Computed values

r2SCAN+rVV10 run on PtSiS₃ (Pmma, orthorhombic) finished: E_f = -0.62 eV/atom
DFT (r2SCAN) run on SrLa2Te4 (I-42d) finished: density ρ = 6.17 g cm⁻³, signed distance to the hull of all other phases (positive above) = 11 meV per atom, cohesion energy = 4.60 eV/atom
DFT (r2SCAN) run on Mn₃V₂Ge (P6₃/mmc, hexagonal) finished: volume = 13.8 Å3/atom
DFT (r2SCAN) run on Ag₄NiPa (P4/nmm, tetragonal) finished: density ρ = 11.26 g cm⁻³, signed distance to the hull of all other phases (positive above) = 119 meV per atom, cohesion energy = 3.74 eV/atom, density of states at the Fermi energy = 0.51 per eV per atom
AFQMC on cohesion (with the RPA's size correction) run on InGeSbO₆ (P312, trigonal) finished: E_coh (AFQMC) = 4.63 eV/atom, proportion of the cohesion energy arising from correlation effects = 48 %
DFT (r2SCAN) run on Ge3N4 (Fddd), (101) surface finished: surface energy γ = 1.43 J m-2
r2SCAN+rVV10 run on Ta₂BiS₇ (P-1, triclinic) finished: volume = 19.5 Å3/atom
r2SCAN+U run on CuSrF₄ (I4/mcm, tetragonal) finished: net magnetic moment μ = 0.00 μB per atom
r2SCAN+rVV10 run on CuAuSe (P21/m) finished: E_f = -0.09 eV/atom
r2SCAN+rVV10 run on IrPdZn₂S₅ (Pm, monoclinic) finished: E_f = -0.63 eV/atom
DFT (r2SCAN) run on HfAg₂SiO₅ (I4/mmm, tetragonal) finished: E_f = -2.06 eV/atom
PBEsol+DMFT at 600 K with a fixed double counting, paramagnetic run on Fe₆MoTi₂ (R-3m, rhombohedral), double counting: fixed, bands: pbesol, kelvin: 600 finished: band gap of the paramagnetic state from DMFT = 0.0 eV, m*/m_DFT from DMFT = 1.99, DMFT Sommerfeld coefficient Cel/T per formula unit = 76.7 mJ/(mol K²), largest long-time local moment (z component, paramagnetic DMFT) = 0.96 μB, maximum DMFT instantaneous local moment √⟨m_z²⟩ = 2.04 μB
DFT (r2SCAN) run on Ni₄Mn₃Ge (P4/mmm, tetragonal) finished: E_f = -0.26 eV/atom
DFT (r2SCAN) run on Cr₂BaTe₄ (C2/m, monoclinic) finished: volume = 29.9 Å3/atom
DFT (r2SCAN) run on TiHfYLa₂LiO₉ (P-1, triclinic), (0 1 1) slab finished: surface energy γ = 1.21 J m-2
DFT (r2SCAN) run on Os₂RuO₆ (P4₂/mnm, tetragonal), (1 0 2) slab finished: surface energy γ = 1.88 J m-2
DFT (r2SCAN) run on ZnGa2TiO6 (Cm) finished: E_f = -2.37 eV/atom
DFT (r2SCAN) run on Sc₂Zn₃N₄ (P-3m1, trigonal) finished: volume = 11.4 Å3/atom
r2SCAN+U run on V₄HO₈P (P4/n, tetragonal) finished: volume = 11.8 Å3/atom
DFT (r2SCAN) run on Fe3Co4B3 (P63mc), (10-10) surface finished: vacuum work function = 4.34 eV
DFT (r2SCAN) run on Sc3O4 (P321) finished: density ρ = 3.92 g cm⁻³, signed distance to the hull of all other phases (positive above) = 80 meV per atom, cohesion energy = 6.94 eV/atom, density of states at the Fermi energy = 0.06 per eV per atom
r2SCAN+D4 run on ScOBr (R-3m) finished: net magnetic moment μ = 0.00 μB per atom
r2SCAN+rVV10 run on BiY₃O₆ (P1, triclinic) finished: E_f = -3.25 eV/atom
r2SCAN+U run on AuCuAgRb₄F₁₁ (P4₂/mmc, tetragonal) finished: density ρ = 4.73 g cm⁻³, signed distance to the hull of all other phases (positive above) = 51 meV per atom